Calculated properties

HSE06 predicts that LiMo₄Co₅Ge₅ (I4̄) has a computed energy band gap of 1.23 eV.
r2SCAN+U predicts that CuAl2O4 (Imma) has a computed energy band gap of 1.93 eV.